With DFT (LDA), we obtain for ZrO₂ (polar orthorhombic Pca2₁) doped with Gd on 6.25% of the cation sublattice and charge-balanced by vacancies on 1.56% of O sites ((001) epitaxial film, +1% biaxial strain, alloy modeled by one Zr₃₀Gd₂O₆₃ SQS) (remark: not checked against measurements) a mean static permittivity (at fixed strain) of 26.9, a static permittivity normal to the film (at fixed strain) of 30.7, a mean optical permittivity of 5.41, a static permittivity along the long axis a (at fixed strain) of 21.9, a static permittivity along b (at fixed strain) of 28.2 and a static permittivity along the polar axis c (at fixed strain) of 30.7.
Calculations on HfO₂ (polar orthorhombic Pca2₁) doped with La on 12.5% of the cation sublattice and charge-balanced by vacancies on 3.12% of O sites ((001) epitaxial film, -2% biaxial strain, alloy modeled by one Hf₂₈La₄O₆₂ SQS) with DFT-PBEsol (remark: not checked against measurements; the polar phase is strongly distorted) yield a mean static permittivity (at fixed strain) of 26.1, a static permittivity normal to the film (at fixed strain) of 28.7, a mean optical permittivity of 5.10, a static permittivity along the long axis a (at fixed strain) of 22.6, a static permittivity along b (at fixed strain) of 27.0 and a static permittivity along the polar axis c (at fixed strain) of 28.7.
Calculations on the anatase polymorph of TiO₂ with substitution of 1 Ti by Ta and 1 O by N in every 8 formula units (lowest-energy configuration found, relaxed at zero stress, space group Cm, ideal anatase axes a ≤ b, single domain, clamped, 0 K) with DFT (LDA) (remark: the same calculation in r2SCAN+rVV10 missed its lab check) yield a mean static permittivity of 45.4, a static permittivity along a of 50.3, a static permittivity along b of 59.5 and a static permittivity along c of 26.3.
Calculations on Hf₀.₅Zr₀.₅O₂:Mg (9.38 cat%) in the monoclinic P21/c phase with compensating V_O on 4.69% of sites (cell and ions relaxed to zero stress, single Zr₁₅Hf₁₄Mg₃O₆₁ SQS cell) with r2SCAN+rVV10 yield a mean static permittivity (at fixed strain) of 17.4, a lowest principal static permittivity (at fixed strain) of 15.3, a middle principal static permittivity (at fixed strain) of 18.1 and a highest principal static permittivity (at fixed strain) of 18.8.
Calculations on polar orthorhombic (Pca21) ZrO2 with Al on 6.25% of the cation sites and compensating vacancies on 1.56% of the O sites, with the dopants filling adjacent cation planes in turn, normal to the polar phase's b axis (stress-free, Zr30Al2O63 cell) with DFT-PBEsol yield a mean static permittivity (at fixed strain) of 28.0, a static permittivity along the long axis a (at fixed strain) of 21.3, a static permittivity along b (at fixed strain) of 29.5 and a static permittivity along the polar axis c (at fixed strain) of 33.1.
Calculations on polar o-phase (Pca21) HfO₂ containing uncompensated O vacancies at a site concentration of 1.56% (film orientation: (001), biaxial strain: 0%, cell: Hf₃₂O₆₃) with DFT (LDA) (remark: not checked against measurements) yield a mean static permittivity (at fixed strain) of 21.2, a static permittivity normal to the film (at fixed strain) of 20.9, a mean optical permittivity of 5.36, a static permittivity along the long axis a (at fixed strain) of 19.1, a static permittivity along b (at fixed strain) of 23.5 and a static permittivity along the polar axis c (at fixed strain) of 20.9.
Calculations on ZrO₂ (polar orthorhombic Pca2₁) doped with Be on 3.12% of the cation sublattice and charge-balanced by vacancies on 1.56% of O sites ((111) epitaxial film, 0% biaxial strain, alloy modeled by one Zr₃₁BeO₆₃ SQS) with DFT (LDA) (remark: not checked against measurements) yield a mean static permittivity (at fixed strain) of 28.1, a static permittivity normal to the film (at fixed strain) of 34.4, a mean optical permittivity of 5.40, a static permittivity along the long axis a (at fixed strain) of 22.4, a static permittivity along b (at fixed strain) of 27.6 and a static permittivity along the polar axis c (at fixed strain) of 34.2.
Calculations on Er-doped tetragonal (P42/nmc) Hf₀.₅Zr₀.₅O₂ with Er on 6.25% of cation sites and compensating vacancies on 1.56% of O sites (cell and ions relaxed to zero stress, single Hf₁₅Zr₁₅Er₂O₆₃ SQS cell) with r2SCAN+rVV10 (remark: this method missed its lab check) yield a mean static permittivity (at fixed strain) of 46.4, a lowest principal static permittivity (at fixed strain) of 20.4, a middle principal static permittivity (at fixed strain) of 53.9 and a highest principal static permittivity (at fixed strain) of 64.7.
Calculations on HfO₂ (polar orthorhombic Pca2₁) doped with Sc on 6.25% of the cation sublattice and charge-balanced by vacancies on 1.56% of O sites ((001) epitaxial film, +3% biaxial strain, alloy modeled by one Hf₃₀Sc₂O₆₃ SQS) with DFT-PBEsol (remark: not checked against measurements) yield a mean static permittivity (at fixed strain) of 26.5, a static permittivity normal to the film (at fixed strain) of 26.6, a mean optical permittivity of 5.07, a static permittivity along the long axis a (at fixed strain) of 21.8, a static permittivity along b (at fixed strain) of 31.1 and a static permittivity along the polar axis c (at fixed strain) of 26.6.
Calculations on tetragonal (P42/nmc) Hf0.5Zr0.5O2 with Sc on 12.5% of the cation sites and compensating vacancies on 3.12% of the O sites (clamped to the polar phase's (001) plane at 0% biaxial strain, in its own lowest orientation, one quasi-random Hf14Zr14Sc4O62 cell) with r2SCAN+rVV10 (remark: this method missed its lab check) yield a mean static permittivity (at fixed strain) of 54.3, a static permittivity normal to the film (at fixed strain, with its fourfold axis in the film's plane) of 66.1, a lowest principal static permittivity (at fixed strain) of 19.6, a middle principal static permittivity (at fixed strain) of 54.6 and a highest principal static permittivity (at fixed strain) of 88.7.
With DFT (LDA), we obtain for Hf₀.₅Zr₀.₅O₂:Tb (12.5 cat%) in the monoclinic P21/c phase with compensating V_O on 3.12% of sites (cell and ions relaxed to zero stress, single Hf₁₄Zr₁₄Tb₄O₆₂ SQS cell) a mean static permittivity (at fixed strain) of 18.2, a lowest principal static permittivity (at fixed strain) of 15.6, a middle principal static permittivity (at fixed strain) of 18.6 and a highest principal static permittivity (at fixed strain) of 20.3.
With DFT (LDA), we obtain for TiO₂ in the rutile structure with Al on 2 of the Ti sites and 1 O site left vacant in 16 formula units (most stable configuration found, (101)-oriented film coherently strained on RuO₂, P1 symmetry, axes of the ideal rutile cell, monodomain, 0 K, fixed strain) (remark: the same calculation in r2SCAN+rVV10 missed its lab check; the rutile cell can't hold a distortion that may lower it; functionals disagree over twofold along one direction; for one orientation of the dopants; the cell is polar, so this may be a frozen ferroelectric's response; undoped rutile TiO2 comes out much too soft) a mean static permittivity of 138, a static permittivity normal to the film of 231, a static permittivity along a of 74.9, a static permittivity along b of 63.7 and a static permittivity along c of 277.
With DFT-HSE06, we obtain for polar orthorhombic (Pca21) HfO2 with Sn on 12.5% of the cation sites (stress-free, one quasi-random Hf28Sn4O64 cell) a mean static permittivity (at fixed strain) of 21.4, a static permittivity along the long axis a (at fixed strain) of 17.6, a static permittivity along b (at fixed strain) of 22.6 and a static permittivity along the polar axis c (at fixed strain) of 24.0.
Calculations on polar orthorhombic (Pca21) Hf0.5Zr0.5O2 with Ga on 6.25% of the cation sites and compensating vacancies on 1.56% of the O sites ((001) film at +1% biaxial strain, one quasi-random Hf15Zr15Ga2O63 cell) with DFT-PBEsol (remark: not checked against measurements) yield a mean static permittivity (at fixed strain) of 26.7, a static permittivity normal to the film (at fixed strain) of 29.3, a mean optical permittivity of 5.26, a static permittivity along the long axis a (at fixed strain) of 21.9, a static permittivity along b (at fixed strain) of 28.9 and a static permittivity along the polar axis c (at fixed strain) of 29.3.
Calculations on HfO₂ (polar orthorhombic, No. 29) doped with V on 6.25% of cation sites and N on 3.12% of anion sites (cell and ions relaxed to zero stress, single Hf₃₀V₂O₆₂N₂ SQS cell) with DFT-r2SCAN yield a mean static permittivity (at fixed strain) of 23.7, a static permittivity along the long axis a (at fixed strain) of 20.6, a static permittivity along b (at fixed strain) of 25.3 and a static permittivity along the polar axis c (at fixed strain) of 25.3.
Calculations on tetragonal (P42/nmc) Hf0.5Zr0.5O2 with Ce on 12.5% of the cation sites (clamped to the polar phase's (001) plane at 0% biaxial strain, in its own lowest orientation, one quasi-random Hf14Zr14Ce4O64 cell) with DFT-PBEsol (remark: the same calculation in r2SCAN+rVV10 missed its lab check) yield a mean static permittivity (at fixed strain) of 72.8, a static permittivity normal to the film (at fixed strain, with its fourfold axis in the film's plane) of 97.7, a lowest principal static permittivity (at fixed strain) of 21.6, a middle principal static permittivity (at fixed strain) of 85.9 and a highest principal static permittivity (at fixed strain) of 110.9.